Calculated properties

LAK with a full core hole on r2SCAN geometries gives an O atom (neighbours In at 2.05 Å (which has 5 O), In at 2.16 Å (5 O), In at 2.17 Å (6 O)) in amorphous In-Ga-Zn oxide (In:Ga:Zn = 2:3:1) (defect-free, quenched sample 8, 1 eV broadening, energy scale calibrated to ZnO's measured peak) (remark: not checked against measurements; a learned potential made the glass) a peak cross-section of the O K-edge absorption (1st of 3 peaks) of 0.98 Mb, a peak cross-section of the O K-edge absorption (2nd of 3 peaks) of 0.80 Mb and a peak cross-section of the O K-edge absorption (3rd of 3 peaks) of 0.83 Mb.

r2SCAN+rVV10 gives the band of the Zr-O stretch of O bonded to Hf and Zr (mixed with the antisymmetric Zr-O stretch of O bonded to Hf and three Zr; the lower in wavenumber of 2 such; one mode per cell) at the reacting site after the step O-H* + O-HfCl3* → (O)2HfCl2* + HCl (earlier: HfCl4 binds at O-H and loses Cl as HCl) on hydroxylated (-111)-oriented monoclinic ZrO<sub>2</sub> surface with 4.5 × 10¹⁴ bridging OH/cm² (in-plane cell area of 1.3 nm²) (remark: the product may have lower forms) a mean length of the stretching bonds of 1.944 Å and a Cartesian force constant between the bond's two atoms (along the bond) of 16.1 eV/Å².

r2SCAN+rVV10//rev-vdW-DF2 gives the reaction Ru(CH2CHCH2)2(cod)* → Ru(CH2CHCH2)(cod)* + CH2CHCH2* on Ru(0001) precovered with 1.9 CH2CHCH2 per nm² (1.59 nm² cell, cod: 1,5-cyclooctadiene) (remark: the same calculation in rev-vdW-DF2 missed its lab check on clean surfaces' barriers; the path may rise further; a lower path may have been missed; only an estimate, as no saddle converged) an activation barrier from the adsorbed reactant of 0.28 eV.

RPBE gives CoSi<sub>2</sub> (space group Fm-3m) (fluorite, sheared on the (111) plane in the [1-10] direction, all other stresses relaxed to zero) a true shear stress (at 1.4% shear strain) of 0.71 GPa, a true shear stress (at 3.5% shear strain) of 1.75 GPa, a true shear stress (at 7% shear strain) of 3.41 GPa and a true shear stress (at 10.5% shear strain) of 4.82 GPa.

r²SCAN gives Pt on Al's site in α-Al2O3 (space group R-3c) (net spin 1 μB at charge -4 and 0 μB at charge -5) (remark: it has rearranged away from the named sites; one charge is never the lowest (negative U); the same atoms are lower as another defect; an unsure charge correction; this method missed its lab check) a transition level above valence band (-4/-5) of 5.96 eV and a transition level below conduction band (-4/-5) of 1.19 eV.

r2SCAN ΔSCF on r2SCAN+rVV10 geometries predicts that a Si atom (bonded to 3 O and C, and to N of the surface) of intact adsorbed Si(nPr)(OMe)3 on bare TiN(100) (coverage 0.56 per nm²) (remark: not checked against measurements; the hole is probably overscreened in this small cell) has a core-level Si 2p3/2 binding-energy shift (relative to Si bonded to 3 O and C in gaseous Si(nPr)(OMe)3, after adding the adsorbate-free surface's work function) of -1.72 eV and a final-state (screening) part of the Si 2p3/2 shift (relative to Si bonded to 3 O and C in gaseous Si(nPr)(OMe)3, after adding the adsorbate-free surface's work function) of -2.39 eV.

detailed balance with unit sticking on optB88-vdW//rev-vdW-DF2 predicts that H<sub>2</sub>O adsorbed on Ti<sub>5</sub>Si<sub>3</sub>(0001) exposing both Si and Ti atoms (remark: the same calculation in rev-vdW-DF2 missed its lab check on binding energies; the program warned about an electronic state) has a log10 of the desorption rate constant in s⁻¹ (200 °C) of 6.3, a log10 of the desorption rate constant in s⁻¹ (300 °C) of 7.8 and a log10 of the desorption rate constant in s⁻¹ (400 °C) of 8.8.

r2SCAN-D4/SMD//B3LYP-D4 predicts that water-induced splitting of the B(OH)<sub>2</sub>-OSi(OH)<sub>3</sub> cluster (borosilicate glass model) at its B-O linkage in aqueous medium (1 M etchant, no further explicit water, direct path not via an adduct) (remark: this method missed its lab check) has a Gibbs energy of the reactant complex relative to the separated reactants (25 °C) of 5.5 kJ/mol, a Gibbs energy of the transition state relative to the separated reactants (B-O forms, B-O breaks and H transfer, 25 °C) of 133.4 kJ/mol and a Gibbs energy of the product complex relative to the separated reactants (25 °C) of 3.8 kJ/mol.

rev-vdW-DF2 gives cyclo-CH<sub>2</sub>CHCHCHCHCHCHCH_ads at the Rh(100) surface a net Bader charge on the adsorbate of -0.20 e, a work function change on adsorption (one adsorbate per 1.16 nm²) of -0.98 eV and a highest harmonic wavenumber of the adsorbate of 3022 cm-1.

harmonic transition-state theory on RPBE//rev-vdW-DF2 predicts that the reaction Ir(C2H4)2(acac)* + O* → Ir(CH3C(O)CC(CH3)O)(C2H4)2* + OH* on Ir(211) precovered with 7.7 O per nm² (1.82 nm² cell, acac: acetylacetonate) (remark: the barrier may be too high, as the path starts above the reactants' lowest state; may be too fast, as any rise to the separated fragments isn't counted) has a log10 of the forward rate constant in s⁻¹ (200 °C, per site at unit coverages) of -23.1, a log10 of the forward rate constant in s⁻¹ (300 °C, per site at unit coverages) of -16.9 and a log10 of the forward rate constant in s⁻¹ (400 °C, per site at unit coverages) of -12.6.

r2SCAN+rVV10 gives a C atom (bonded to H, 2 C and Ru; one of 4 alike) of intact adsorbed (2,4-dimethylpentadienyl)(ethylcyclopentadienyl)ruthenium on bare (110)-oriented molybdenum surface (coverage 0.89 × 10¹⁴ cm⁻²) (remark: partly dissociated, with a bond stretched by over 18%) a bond length C-H of 1.08 Å, a shortest bond length C-C of 1.40 Å, a longest bond length C-C of 1.42 Å, a bond length C-Ru of 2.42 Å and a height above the adsorbate-free surface's top heavy atom of 4.1 Å.

r2SCAN-D4/SMD//B3LYP-D4 predicts that HF-mediated Si–Ge bond scission in the SiGe model cluster Si(GeH<sub>3</sub>)(SiH<sub>3</sub>)(OH)-GeH<sub>3</sub> in water (3 extra explicit H2O, [etchant] = 1 M, associative pathway) (remark: this method missed its lab check; ωB97M-V's barriers for Ge and SiGe are far above those from measured etch rates) has a Gibbs energy barrier at 25 °C (largest rise from the reactants or any minimum reached first) of 72.6 kJ/mol and a log10 of the Eyring rate per bond in s⁻¹ (25 °C, 1 mol/L of etchant) of 0.1.

PW6B95-D3(BJ)//ωB97X-D3(BJ) gives the gas-phase reaction Ru(C2H5)Cp(CO)2 + Si(OH)(NH2)3 → Ru(OSi(NH2)3)Cp(CO)2 + C2H6 (second reactant: a molecular model of a silanol on nitride; surface modeled: silicon nitride) (remark: not checked against measurements; another of the model's groups binds in the highest saddle, which may lie too low) an activation enthalpy at 298 K (from separated reactants, singlet path) of 152.7 kJ/mol.

HSE06 on r2SCAN geometries gives InN (P63mc) with Te on 2.78% of the N sites (8.9×10²⁰ cm⁻³) (periodic array of neutral dopants, at the undoped r2SCAN lattice, no spin-orbit coupling) (remark: not checked against measurements) a number of free electrons per dopant of 1 and a calculated band gap of the undoped host of 0.660 eV.

HSE predicts that a W<sub>i</sub> center in InAlP<sub>2</sub> (space group P-4m2) (atoms exchanged with reservoirs of the pure elements) (remark: a lower state may be missing; a hybrid suits this metal reservoir poorly; not checked against measurements) has a formation energy with Fermi level in mid gap of 4.77 eV, a most stable charge with Fermi level in mid gap of 1 e, a formation energy with Fermi level at valence band top (charge +3) of 2.71 eV, a formation energy with Fermi level at valence band top (charge +2) of 2.89 eV, a formation energy with Fermi level at valence band top (charge +1) of 3.64 eV and a formation energy with Fermi level at valence band top (charge 0) of 4.92 eV.

PBEsol on HSE06 geometries gives Cl on C's site next to Ga on Si's site in 4H-SiC (space group P63mc) (4H polytype, charge +1, spin 1/2, on the hexagonal site of C and the hexagonal site of Si, about Cs symmetry, nucleus: Cl with 3 Si at 2.22 to 2.47 Å and 1 Ga at 2.36 Å, part of the defect, 2.47 Å from the atom with the most spin) (remark: the isotropic part lacks core polarization; in a test radical the isotropic part was over 25% off the all-electron value) an isotropic ³⁵Cl hyperfine coupling a of 76.2 MHz and an axial ³⁵Cl hyperfine coupling b (A∥ = a + 2b) of 1.79 MHz.

r²SCAN predicts that a Zn atom (bonded to 4 O; 3.24 Å from the defect) at interstitial H (charge +1; as a hydroxyl; nearest metals In at 2.5 Å, In at 2.6 Å, In at 2.7 Å, In at 2.8 Å and In at 3.2 Å) in amorphous In-Zn-O with In:Zn = 5:1 (remark: not checked against measurements; a learned potential made the glass; without the cell's charged background, about 0.2 eV higher per unit of positive charge; with the core hole its sign may differ) has an initial-state Zn 1s binding-energy shift (relative to its element's mean in the defect-free film) of 0.14 eV and an initial-state Zn 1s binding-energy shift (relative to the same atom without the defect) of 0.12 eV.

HSE predicts that 1T-PtSe<sub>2</sub> (monolayer, free-standing), defect: Si adatom (remark: depends on the cell's size; the same atoms are lower as another defect; not checked against measurements) has a binding energy of the free neutral atom to the sheet (positive if bound) of 3.41 eV.

r²SCAN predicts that an O vacancy in amorphous In-Ga-Sn oxide (In:Ga:Sn = 4:1:1) (remark: a learned potential made the glass; not checked against measurements) has a standard deviation over sites of the lowest single-hop barrier (charge +2, the vacancy moves) of 0.34 eV.

r2SCAN+rVV10 predicts that a free-standing (0001) film of 6 cation layers cut from hexagonal (P-3m1) La2O3 (indexed on a 3.9 × 3.9 × 6.1 Å cell, 2×2 cell, bare, doped with 1 Lu for La per 53 Å² cell, dopants in the outermost cation layer) (remark: not checked against measurements) has a mean effective coordination number of Lu of 5.9, a mean bond length of Lu of 2.324 Å, a mean Bader charge of Lu of 2.12 e and a mean change in the bond vectors far from the dopants of 0.03 Å.

PBEsol on HSE06 geometries predicts that the (B<sub>Mg</sub> + F<sub>O</sub>) complex in rock-salt MgO (charge +1, spin 1/2, about Cs symmetry, nucleus: F with 5 Mg at 2.00 to 2.20 Å, part of the defect, 2.75 Å from the atom with the most spin) has a net spin on the atom (in its Voronoi cell) of 0.047 electrons.

harmonic transition-state theory on RPBE//rev-vdW-DF2 predicts that the dissociation of SiF<sub>2</sub>N(CH<sub>3</sub>)<sub>2</sub>* into SiFN(CH<sub>3</sub>)<sub>2</sub>* and F* on the Si-terminated HfSi(210) surface (lattice parameters b < c < a) has a log10 of the forward rate constant in s⁻¹ (200 °C) of 10.5, a log10 of the forward rate constant in s⁻¹ (300 °C) of 10.9, a log10 of the forward rate constant in s⁻¹ (400 °C) of 11.3 and a log10 of the backward rate constant in s⁻¹ (300 °C, per site at unit coverages) of 7.3.

HSE predicts that a vacant O site with H introduced at the defect near the boundary between Si<sub>4</sub>O<sub>5</sub>N<sub>2</sub> and (001)-oriented Si (d<sub>int</sub> = 4.7 Å (in a-Si<sub>4</sub>O<sub>5</sub>N<sub>2</sub>, from interface #1)) (remark: one site in one model; the defect moves or rebonds away from this site; its rebonding leaves an atom further out short of a bond; not checked against measurements) has a binding energy (positive if bound) relative to a free H atom (charge +1 before and after) of 3.14 eV and a binding energy (positive if bound) relative to a free H atom (Fermi level at the VBM of Si) of 3.14 eV.

r2SCAN on HSE06 geometries gives Al on Si's site next to Te on Si's site in diamond cubic Si (space group Fd-3m) (charge 0, spin 1/2, about C3v symmetry, nucleus: Si with 4 Si at 2.36 Å, 4.49 Å from the atom with the most spin, mean of 3 alike) (remark: the cell is far too small for this state; the isotropic part lacks core polarization) an isotropic ²⁹Si hyperfine coupling a of -21.1 MHz and an axial ²⁹Si hyperfine coupling b (A∥ = a + 2b) of 0.08 MHz.

PBEsol on HSE06 geometries gives an O vacancy (charge +2; 3.4 Å into the amorphous SiO2 from the interface; nearest its centre are O at 2.5 Å, Si at 2.6 Å and O at 3.1 Å) in a stack of monoclinic HfO2(001) on amorphous SiO2 (remark: atoms' shifts narrowly missed their lab check; one small model of the interface; atoms move off their sites) an initial-state Si 2p binding-energy shift caused by the defect (one atom 3.8 Å from the defect's centre, the 2nd highest in value of 3 sorts there) of 0.94 eV, an initial-state Si 2p binding-energy shift caused by the defect (one atom 3.8 Å from the defect's centre, the highest in value of 3 sorts there) of 1.34 eV, an initial-state O 1s binding-energy shift caused by the defect (one atom 3.9 Å from the defect's centre) of 1.21 eV and an initial-state Si 2p binding-energy shift caused by the defect (one atom 3.9 Å from the defect's centre) of 0.35 eV.

r²SCAN gives an O atom (bonded to 1 Ga and 3 Zn at 1.97 to 2.00 Å) in amorphous Ga-Zn-O with Ga:Zn = 1:2 (non-defective cell, melt-quench realization 6) (remark: such values missed their lab check; a learned potential made the glass) a quadrupole coupling C_Q of ¹⁷O of -1.95 MHz and a field-gradient asymmetry η of 0.51.

HSE predicts that a Cl<sub>i</sub> center in cubic BAs (space group F-43m) (in the energetically most favorable arrangement on its migration route) (remark: not checked against measurements) has a relaxation volume (charge -1, Fermi level at the valence band top) of 23.3 Å³ and a relaxation volume (charge -1, Fermi level at the conduction band bottom) of 24.3 Å³.

transition-state theory on r2SCAN+rVV10 predicts that a single Ag adatom on Os(0001) (remark: this method missed its lab check on barriers) has a rate per path of hopping in the easiest direction (25 °C) of 4e+10 s⁻¹.

r²SCAN gives sulfur trapped by the silicon vacancy in TiSi<sub>2</sub> (space group Cmcm) (minimum-energy V_Si site, S neighbors: 8 Si + 4 Ti, incl. E<sub>f</sub>(V_Si), μ_S from H<sub>2</sub>S consumed and H<sub>2</sub> formed, μ_Si from elemental Si) (remark: not checked against measurements) a solution energy (without zero-point energy) of 1.10 eV and a solution energy (with zero-point energy) of 1.01 eV.

r²SCAN gives MgZnO<sub>2</sub> (Pmc2₁) containing 6.6×10²⁰ cm⁻³ Ga dopants on Zn sites (Ga occupancy of 3.12% of the Zn sites) (ordered alloy, periodic dopants in charge state q = 0, undoped lattice parameters from r2SCAN, w/o SOC) (remark: not checked against measurements) a Fermi level above the conduction band edge of 0.750 eV.

PBEsol ΔSCF on r2SCAN+rVV10 geometries gives an F atom (bonded to W, and to Ge of the surface) of intact adsorbed WF6 on bare Ge(100) p(2×2) surface with tilted dimers (coverage 0.78 × 10¹⁴ cm⁻²) (remark: its lab check passed, but had no case like this; partly dissociated, with a bond stretched by over 18%) a core-level F 1s binding energy (from the vacuum level of the adsorbate-free surface, calibrated to one measured line) of 689.43 eV.

r2SCAN+rVV10//rev-vdW-DF2 gives the reaction Ni(CH2CHCH2)(Cp)* → Ni(Cp)* + CH2CHCH2* on Ni-terminated δ-Ni2Si(100) (axes b < a < c) precovered with 22.9 Ni per nm² (in-plane cell area 1.05 nm²) (remark: the same calculation in rev-vdW-DF2 missed its lab check on clean surfaces' barriers; may include the slab's own magnetism; an adsorbate's ring lies on the surface, and has nearly left its metal; an adsorbed state may be short-lived; the barrier may be too high, as the path starts above the reactants' lowest state; the program warned about an electronic state; no saddle was found on the path) an energy of the proposed path's top above the adsorbed reactant of 0.35 eV.